Simulation summary

Within BEEF-vdW on rev-vdW-DF2 geometries, an ordered monolayer of the thiol C4H10S (R-SH → RS* + ½ H2, R = butyl) on clean Ir(111) (3.93 × 10¹⁴ molecules/cm², 1 per cell) (remark: not checked against measurements; a thicker slab probably binds a little more strongly) is found to have a reaction energy per molecule relative to the uncoated surface and gas-phase molecules (negative = favorable) of -1.56 eV. An ordered monolayer of the alkene C8H8 (Si-H* + R-CH=CH2 → Si-CH2CH2R*, R = phenyl) on H-terminated Si(100)-(2×1) (one H per dimer atom) (3.38 × 10¹⁴ molecules/cm², 2 per cell) was studied in r²SCAN+rVV10 on rev-vdW-DF2 geometries (remark: not checked against measurements), where its reaction energy per molecule relative to the uncoated surface and gas-phase molecules (negative = favorable) equals -1.67 eV. An ordered monolayer of the phosphonic acid C2H7O3P (R-PO(OH)2 → RPO3H* + ½ H2, R = ethyl) on clean W(110) (4.72 × 10¹⁴ molecules/cm², 1 per cell) was studied in r²SCAN+rVV10 on rev-vdW-DF2 geometries (remark: not checked against measurements), where its reaction energy per molecule relative to the uncoated surface and gas-phase molecules (negative = favorable) equals -3.17 eV and its bare-substrate work function equals 5.02 eV. Within r²SCAN+rVV10 on rev-vdW-DF2 geometries, an ordered monolayer of the phosphonic acid C18H39O3P (R-PO(OH)2 → RPO3H* + H*, R = octadecyl, H* on a surface anion) on bare α-Al2O3(0001) (3.41 molecules per nm², 2 per cell) (remark: not checked against measurements; protons moved, so the layer isn't quite the equation's product; includes a rearrangement of the surface) is found to have a reaction energy per molecule relative to the uncoated surface and gas-phase molecules (negative = favorable) of -5.17 eV. Within r²SCAN+rVV10 on rev-vdW-DF2 geometries, an ordered monolayer of the sulfonic acid C6H6O3S (R-SO3H → RSO3* + H*, R = phenyl, H* on a surface anion) on bare monoclinic WO3(001) (3.69 molecules per nm², 2 per cell) (remark: not checked against measurements; protons moved, so the layer isn't quite the equation's product) is found to have a reaction energy per molecule relative to the uncoated surface and gas-phase molecules (negative = favorable) of -1.69 eV. Within rev-vdW-DF2, an ordered monolayer of the sulfonic acid C18H38O3S (R-SO3H → RSO3* + H*, R = octadecyl, H* on a surface anion) on bare monoclinic HfO2(001) (3.79 molecules per nm², 1 per cell) (remark: not checked against measurements) is found to have a reaction energy per molecule relative to the uncoated surface and gas-phase molecules (negative = favorable) of -4.33 eV and a grafting energy per unit area from the vapour onto the ungrafted surface (negative = favourable) of -16.4 eV/nm². An ordered monolayer of the amine C6H7N (R-NH2 → RNH2*, R = phenyl) on clean Cu(111) (5.21 × 10¹⁴ molecules/cm², 2 per cell) was studied in optB88-vdW on rev-vdW-DF2 geometries (remark: not checked against measurements; not every molecule is bonded to the surface), where its reaction energy per molecule relative to the uncoated surface and gas-phase molecules (negative = favorable) equals -0.82 eV. Within BEEF-vdW on rev-vdW-DF2 geometries, an ordered monolayer of the phosphonic acid C12H27O3P (R-PO(OH)2 → RPO3H* + H*, R = dodecyl, H* on a surface anion) on clean anatase TiO2(101) surface (2.58 × 10¹⁴ molecules/cm², 1 per cell) (remark: not checked against measurements) is found to have a reaction energy per molecule relative to the uncoated surface and gas-phase molecules (negative = favorable) of -2.43 eV.